First-principles data

Compound & Space group & Case & Functional & Remark & Result \\
\hline
3C-SiC & #216 & Au_i, charge +1, no free-carrier scattering, 1e20 defects/cm³ & PBEsol (partly with r2SCAN force constants) + T-matrix and Boltzmann transport & the same calculation in r2SCAN missed its lab check on dopants that give free carriers; the defect's scattering is probably a little low; from a small supercell, whose images affect the defect strongly & average phonon-defect scattering rate at 2 THz due to force-constant changes only 0.15 ns⁻¹; average phonon-defect scattering rate at 3 THz due to force-constant changes only 0.98 ns⁻¹; average phonon-defect scattering rate at 4 THz due to force-constant changes only 4.4 ns⁻¹; average phonon-defect scattering rate at 6 THz due to force-constant changes only 73 ns⁻¹; average phonon-defect scattering rate at 8 THz due to force-constant changes only 170 ns⁻¹; average phonon-defect scattering rate at 12 THz due to force-constant changes only 210 ns⁻¹ \\
rhombohedral ZnInGaO4 & #160 & Ge_In, ordered model, charge +1, no free-carrier scattering, 1e20 defects/cm³ & HSE06 (partly with r2SCAN force constants) + T-matrix and Boltzmann transport & the same calculation in r2SCAN missed its lab check on dopants that give free carriers; the defect's scattering is probably a little low; the real, disordered material conducts heat much less well & average phonon-defect scattering rate at 0.5 THz due to force-constant changes only 0.0045 ns⁻¹; average phonon-defect scattering rate at 1 THz due to force-constant changes only 0.064 ns⁻¹; average phonon-defect scattering rate at 1.5 THz due to force-constant changes only 0.31 ns⁻¹; average phonon-defect scattering rate at 2 THz due to force-constant changes only 0.93 ns⁻¹; average phonon-defect scattering rate at 3 THz due to force-constant changes only 42 ns⁻¹; average phonon-defect scattering rate at 4 THz due to force-constant changes only 39 ns⁻¹ \\
wurtzite AlN & P63mc & interstitial Fe, charge +1, 3 unpaired electrons, no free-carrier scattering, 1e20 defects/cm³ & PBEsol (partly with r2SCAN force constants) + T-matrix and Boltzmann transport & the same calculation in r2SCAN missed its lab check on dopants that give free carriers; the defect's scattering is probably a little low; leaves out scattering by the defect's spin or reorientation & average phonon-defect scattering rate at 2 THz due to force-constant changes only 0.42 ns⁻¹; average phonon-defect scattering rate at 3 THz due to force-constant changes only 2.5 ns⁻¹; average phonon-defect scattering rate at 4 THz due to force-constant changes only 10 ns⁻¹; average phonon-defect scattering rate at 6 THz due to force-constant changes only 110 ns⁻¹; average phonon-defect scattering rate at 8 THz due to force-constant changes only 120 ns⁻¹; average phonon-defect scattering rate at 12 THz due to force-constant changes only 150 ns⁻¹ \\
corundum-type Ga2O3 & - & Sb_Ga, neutral, 1e20 defects/cm³ & PBEsol (partly with r2SCAN force constants) + T-matrix and Boltzmann transport & the same calculation in r2SCAN missed its lab check & average phonon-defect scattering rate at 1.5 THz due to force-constant changes only 1.2 ns⁻¹; average phonon-defect scattering rate at 2 THz due to force-constant changes only 4.0 ns⁻¹; average phonon-defect scattering rate at 3 THz due to force-constant changes only 39 ns⁻¹; average phonon-defect scattering rate at 4 THz due to force-constant changes only 76 ns⁻¹; average phonon-defect scattering rate at 6 THz due to force-constant changes only 33 ns⁻¹; average phonon-defect scattering rate at 8 THz due to force-constant changes only 110 ns⁻¹ \\